First-principles data

Calculations on monoclinic NH4SbF6 in C2/c, no. 15 with r²SCAN+rVV10 yield a mean electron effective mass of 0.82 electron masses. With r²SCAN+rVV10, we obtain for Cs2Tl2TeSe2 in C2/m a mean electron effective mass of 0.58 electron masses. Calculations on monoclinic Ba3Zr2VO9 in C2/m, no. 12 with r²SCAN+U yield a mean electron effective mass of 2.20 electron masses. Calculations on monoclinic LiTlMoCl6 in C2, no. 5 with r²SCAN+U+rVV10 yield a mean electron effective mass of 2.10 electron masses. Calculations on rhombohedral CsPb2PuO6 in R3, no. 146 with r²SCAN yield a mean electron effective mass of 17.00 electron masses. With r²SCAN, we obtain for hexagonal ZnWN2 in P63/mmc, no. 194 a mean electron effective mass of 0.48 electron masses. Calculations on orthorhombic Sn4SF6 in Cmc21, no. 36 with r²SCAN+rVV10 yield a mean electron effective mass of 1.90 electron masses. With r²SCAN, we obtain for monoclinic YSi4B18C in C2/m, no. 12 a mean electron effective mass of 0.59 electron masses. With r²SCAN, we obtain for tetragonal KNaNdTaO5 in P4/nmm, no. 129 a mean electron effective mass of 0.91 electron masses. Calculations on triclinic Sn2B2O5 in P1, no. 1 with r²SCAN yield a mean electron effective mass of 1.30 electron masses. Calculations on NiRh2Se4 in C2/m with HSE06 yield a mean electron effective mass of 0.36 electron masses. Calculations on orthorhombic YFe2CmO6 in Pmc21, no. 26 with r²SCAN+U yield a mean electron effective mass of 5.90 electron masses. With r²SCAN+rVV10, we obtain for trigonal RbPbTmBr6 in P312, no. 149 a mean electron effective mass of 2.00 electron masses. With r²SCAN, we obtain for monoclinic Ba2CrH7 in C2/c, no. 15 a mean electron effective mass of 8.50 electron masses. Calculations on orthorhombic BaMg2O3 in Immm, no. 71 with r²SCAN yield a mean electron effective mass of 0.57 electron masses. Calculations on monoclinic BaSr5O6 in C2/m, no. 12 with r²SCAN yield a mean electron effective mass of 0.53 electron masses. With r²SCAN+rVV10, we obtain for K3LaCe2S6 in C2/m a mean electron effective mass of 2.90 electron masses. Calculations on monoclinic Tl3YPu2Te6 in C2/m, no. 12 with r²SCAN+rVV10 yield a mean electron effective mass of 12.00 electron masses. Calculations on orthorhombic Ba2CaTe3 in Fddd, no. 70 with r²SCAN+rVV10 yield a mean electron effective mass of 0.39 electron masses. Calculations on BeMoN2 in P63mc with r²SCAN yield a mean electron effective mass of 0.61 electron masses. Calculations on K3YSc2Se6 in C2/m with r²SCAN+rVV10 yield a mean electron effective mass of 0.70 electron masses. With r²SCAN, we obtain for tetragonal FrSr2Nb3O10 in P4/mmm, no. 123 a mean electron effective mass of 0.46 electron masses. With r²SCAN+U, we obtain for CrTiVO6 in P42nm a mean electron effective mass of 1.90 electron masses. With r²SCAN, we obtain for tetragonal SrYF5 in P4/mmm, no. 123 a mean electron effective mass of 1.30 electron masses. Calculations on tetragonal YMg30CoO32 in P4/mmm, no. 123 with r²SCAN+U yield a mean electron effective mass of 0.37 electron masses. Calculations on cubic KAg3F4 in Pm-3n, no. 223 with r²SCAN yield a mean electron effective mass of 0.54 electron masses. With r²SCAN, we obtain for monoclinic Rb3NaIrO4 in C2/c, no. 15 a mean electron effective mass of 30.00 electron masses. With r²SCAN+U, we obtain for triclinic Ca3Fe2Re2O12 in P1, no. 1 a mean electron effective mass of 3.60 electron masses. With r²SCAN+rVV10, we obtain for orthorhombic BaLaAgS3 in Cmcm, no. 63 a mean electron effective mass of 0.82 electron masses. Calculations on orthorhombic CsBeVO4 in Pnma, no. 62 with r²SCAN yield a mean electron effective mass of 3.00 electron masses. Calculations on orthorhombic BaDy2MnO5 in Pnma, no. 62 with r²SCAN+U yield a mean electron effective mass of 1.40 electron masses. Calculations on Nd2As4O9 in P-1 with r²SCAN yield a mean electron effective mass of 2.10 electron masses.